Computed values

Crystal, Symmetry, Method, Result
AlLiRb2Br6, P-3m1, r²SCAN+rVV10, formation energy per atom -1.69 eV per atom
Ga7Ag2Pd2, C2/m, r2SCAN, ε1 at 633 nm -15; imaginary permittivity ε″ at 633 nm 30
Pd2YBaAs2, P-3m1, r2SCAN, EFG Vzz (As) -10.8 ×10²¹ V/m²; arsenic electric field gradient (EFG) asymmetry parameter 0.00; absolute value of the nuclear quadrupole coupling constant of arsenic 81.0 MHz; position of the highest-frequency peak in the arsenic NQR spectrum 40.5 MHz
YNbGa, P4/nmm, r2SCAN, optical absorption per unit volume of a small spherical particle in water between 400 and 700 nm 16 μm²/μm³; optical absorption per unit volume of a small spherical particle in water between 700 and 1350 nm 4.7 μm²/μm³